GaAlPSb (R3m), in the GaAlAsSb lattice by r²SCAN+D3(BJ) (remark: doubtful) → D(E) averaged from about 0.2 eV below to about 0.2 eV above E_F 0.022 states/eV per atom
AlC2N (P222_1) by SevenNet-0 (machine-learned potential) (remark: without LO-TO splitting) → highest Γ-point phonon frequency 911 cm-1
Hf2Ag (I4/mmm), at 3 GPa by GGA-PBEsol → average volume per atom 19.4 Å³ per atom
ScVNi2 (P4/mmm) by SevenNet-l3i5 (machine-learned potential) → C44 53.45 GPa, Poisson's ratio ν_H in the Hill approximation 0.386, longitudinal acoustic velocity (polycrystalline average) 5.858 km s⁻¹, polycrystalline transverse sound velocity 2.522 km s⁻¹, θ_D from the mean sound velocity 351.1 K